Computed values

Al₁₉AuLa₅ (I4mm, no. 107) was studied in r²SCAN, where its unscreened plasma energy of free electrons equals 3.14 eV, its least unscreened plasma energy over polarisations equals 2.61 eV, its lowest plasmon equals 13.40 eV, its plasmonic quality −ε1/ε2 at 633 nm equals 0.12, its sunlight absorbed by an opaque piece equals 36 % and its daylight through a 10 nm film equals 18 %.
Within r²SCAN, Rh₃Co₂Ca₂B₄ (Fmmm, no. 69) is found to have a unscreened plasma energy of free electrons of 3.29 eV, a least unscreened plasma energy over polarisations of 2.94 eV, a lowest plasmon of 16.81 eV, a plasmonic quality −ε1/ε2 at 633 nm of 0.01, a sunlight absorbed by an opaque piece of 47 % and a daylight through a 10 nm film of 28 %.
Mg5PtAu4 (P4/mmm) was studied in r²SCAN, where its unscreened plasma energy of free electrons equals 7.93 eV, its least unscreened plasma energy over polarisations equals 7.51 eV, its lowest plasmon equals 14.42 eV, its plasmonic quality −ε1/ε2 at 633 nm equals 2.0, its sunlight absorbed by an opaque piece equals 15 % and its daylight through a 10 nm film equals 26 %.
Within r²SCAN, Al₄Ir₃NiLa₂ (P4̄m2, no. 115) is found to have a unscreened plasma energy of free electrons of 3.98 eV, a least unscreened plasma energy over polarisations of 3.29 eV, a lowest plasmon of 14.66 eV, a sunlight absorbed by an opaque piece of 41 %, a daylight through a 10 nm film of 24 % and a width of hyperbolic range of 0.00 eV.
WAlSi (Fdd2) was studied in r²SCAN, where its unscreened plasma energy of free electrons equals 3.54 eV, its least unscreened plasma energy over polarisations equals 3.19 eV, its lowest plasmon equals 21.10 eV, its sunlight absorbed by an opaque piece equals 56 %, its daylight through a 10 nm film equals 22 % and its width of hyperbolic range equals 0.00 eV.
Y2AuZn7 (P-4m2) was studied in r²SCAN, where its unscreened plasma energy of free electrons equals 5.96 eV, its least unscreened plasma energy over polarisations equals 5.31 eV, its lowest plasmon equals 12.75 eV, its plasmonic quality −ε1/ε2 at 633 nm equals 1.3, its sunlight absorbed by an opaque piece equals 29 % and its daylight through a 10 nm film equals 47 %.
Within r²SCAN, MgAg4 (Immm) is found to have a unscreened plasma energy of free electrons of 8.29 eV, a least unscreened plasma energy over polarisations of 8.18 eV, a lowest plasmon of 7.32 eV, a plasmonic quality −ε1/ε2 at 633 nm of 4.7, a sunlight absorbed by an opaque piece of 12 % and a daylight through a 10 nm film of 46 %.
Pt3Sn (P63/mmc) was studied in r²SCAN, where its unscreened plasma energy of free electrons equals 4.70 eV, its least unscreened plasma energy over polarisations equals 3.27 eV, its lowest plasmon equals 21.57 eV, its sunlight absorbed by an opaque piece equals 41 %, its daylight through a 10 nm film equals 19 % and its width of hyperbolic range equals 0.00 eV.
MgZn2-type Mn₂Th was studied in r²SCAN, where its unscreened plasma energy of free electrons equals 2.67 eV, its least unscreened plasma energy over polarisations equals 2.54 eV, its lowest plasmon equals 13.96 eV, its plasmonic quality −ε1/ε2 at 633 nm equals 0.28, its sunlight absorbed by an opaque piece equals 35 % and its daylight through a 10 nm film equals 18 %.
Within r²SCAN, SnVY (P4/nmm, no. 129) is found to have a unscreened plasma energy of free electrons of 2.25 eV, a lowest plasmon of 14.76 eV, a sunlight absorbed by an opaque piece of 53 %, a daylight through a 10 nm film of 34 %, a width of hyperbolic range of 0.00 eV and a mean interband ε2 from 800 to 2500 nm of 21.
Au₄Pd₅Ti (C2/m, no. 12) was studied in r²SCAN, where its unscreened plasma energy of free electrons equals 3.71 eV, its least unscreened plasma energy over polarisations equals 3.19 eV, its plasmonic quality −ε1/ε2 at 633 nm equals 0.58, its sunlight absorbed by an opaque piece equals 33 %, its daylight through a 10 nm film equals 21 % and its width of hyperbolic range equals 0.00 eV.
Bi₅Zn₂Ca₅ (C2/m, no. 12) was studied in r²SCAN+rVV10, where its unscreened plasma energy of free electrons equals 2.32 eV, its least unscreened plasma energy over polarisations equals 1.55 eV, its lowest plasmon equals 11.94 eV, its sunlight absorbed by an opaque piece equals 53 %, its daylight through a 10 nm film equals 24 % and its width of hyperbolic range equals 0.00 eV.
GaZn₁₂Au₆ (R3̄, no. 148) was studied in r²SCAN, where its unscreened plasma energy of free electrons equals 5.09 eV, its least unscreened plasma energy over polarisations equals 4.65 eV, its lowest plasmon equals 10.37 eV, its plasmonic quality −ε1/ε2 at 633 nm equals 0.42, its sunlight absorbed by an opaque piece equals 27 % and its daylight through a 10 nm film equals 12 %.
Within r²SCAN, Zn₂Pt₉Mg (P4/mmm, no. 123) is found to have a unscreened plasma energy of free electrons of 5.94 eV, a least unscreened plasma energy over polarisations of 5.64 eV, a plasmonic quality −ε1/ε2 at 633 nm of 0.27, a sunlight absorbed by an opaque piece of 31 %, a daylight through a 10 nm film of 16 % and a width of hyperbolic range of 0.00 eV.
Within r²SCAN, LaPtCuGa2 (P4/nmm) is found to have a unscreened plasma energy of free electrons of 4.67 eV, a least unscreened plasma energy over polarisations of 3.29 eV, a lowest plasmon of 13.50 eV, a plasmonic quality −ε1/ε2 at 633 nm of 0.57, a sunlight absorbed by an opaque piece of 36 % and a daylight through a 10 nm film of 33 %.
Within r²SCAN, YIrSi2 (Cmcm) is found to have a unscreened plasma energy of free electrons of 5.16 eV, a least unscreened plasma energy over polarisations of 2.90 eV, a lowest plasmon of 18.32 eV, a plasmonic quality −ε1/ε2 at 633 nm of 0.20, a sunlight absorbed by an opaque piece of 41 % and a daylight through a 10 nm film of 33 %.
Within r²SCAN, CoRh2Al4 (P4/mmm) is found to have a unscreened plasma energy of free electrons of 4.75 eV, a least unscreened plasma energy over polarisations of 3.77 eV, a lowest plasmon of 18.64 eV, a plasmonic quality −ε1/ε2 at 633 nm of 0.25, a sunlight absorbed by an opaque piece of 39 % and a daylight through a 10 nm film of 32 %.
Within r²SCAN, Y₄GeSeS₂ (P2/m, no. 10) is found to have a unscreened plasma energy of free electrons of 4.33 eV, a least unscreened plasma energy over polarisations of 3.98 eV, a lowest plasmon of 17.18 eV, a sunlight absorbed by an opaque piece of 55 %, a daylight through a 10 nm film of 54 % and a width of hyperbolic range of 0.00 eV.
Zn₁₂Ag₅Sr₂ (R3̄m, no. 166) was studied in r²SCAN, where its unscreened plasma energy of free electrons equals 4.65 eV, its least unscreened plasma energy over polarisations equals 4.41 eV, its lowest plasmon equals 10.10 eV, its plasmonic quality −ε1/ε2 at 633 nm equals 1.3, its sunlight absorbed by an opaque piece equals 22 % and its daylight through a 10 nm film equals 28 %.
BiSn₂Ag₂ (P4/mbm, no. 127) was studied in r²SCAN, where its unscreened plasma energy of free electrons equals 5.80 eV, its least unscreened plasma energy over polarisations equals 5.55 eV, its lowest plasmon equals 11.03 eV, its plasmonic quality −ε1/ε2 at 633 nm equals 1.1, its sunlight absorbed by an opaque piece equals 20 % and its daylight through a 10 nm film equals 15 %.
Within r²SCAN, ScAu2Sb (P4/mmm) is found to have a unscreened plasma energy of free electrons of 5.15 eV, a least unscreened plasma energy over polarisations of 5.04 eV, a lowest plasmon of 12.73 eV, a plasmonic quality −ε1/ε2 at 633 nm of 0.25, a sunlight absorbed by an opaque piece of 37 % and a daylight through a 10 nm film of 25 %.
LaCo2Zn (R-3m) was studied in r²SCAN, where its unscreened plasma energy of free electrons equals 3.16 eV, its least unscreened plasma energy over polarisations equals 2.84 eV, its lowest plasmon equals 12.14 eV, its plasmonic quality −ε1/ε2 at 633 nm equals 0.27, its sunlight absorbed by an opaque piece equals 39 % and its daylight through a 10 nm film equals 27 %.
Within r²SCAN+rVV10, RhLaCa (R3̄m, no. 166) is found to have a unscreened plasma energy of free electrons of 2.24 eV, a least unscreened plasma energy over polarisations of 1.82 eV, a lowest plasmon of 10.49 eV, a plasmonic quality −ε1/ε2 at 633 nm of 0.08, a sunlight absorbed by an opaque piece of 46 % and a daylight through a 10 nm film of 32 %.
Within r²SCAN, Pt₃NiY₄ (Pm, no. 6) is found to have a unscreened plasma energy of free electrons of 3.67 eV, a least unscreened plasma energy over polarisations of 2.91 eV, a lowest plasmon of 12.84 eV, a plasmonic quality −ε1/ε2 at 633 nm of 0.09, a sunlight absorbed by an opaque piece of 43 % and a daylight through a 10 nm film of 29 %.